Computed values

## hexagonal ordered ZrTa<sub>0.5</sub>Nb<sub>0.5</sub>N<sub>2</sub> [P-6m2, no. 187]
GGA-PBE results
elastic tensor component C<sub>33</sub>: 557.3 GPa
elastic tensor component C<sub>44</sub>: 128.7 GPa

## tetragonal Ba<sub>2</sub>O<sub>6</sub>SnZr [P4/mmm, no. 123]
GGA-PBEsol results
elastic tensor component C<sub>33</sub>: 308.3 GPa
elastic tensor component C<sub>44</sub>: 88.87 GPa
ν<sub>VRH</sub>: 0.245
polycrystalline P-wave velocity: 6.530 km s⁻¹
transverse elastic wave velocity in the polycrystal: 3.793 km s⁻¹
Debye temperature Θ<sub>D</sub> from the average sound velocity: 515.8 K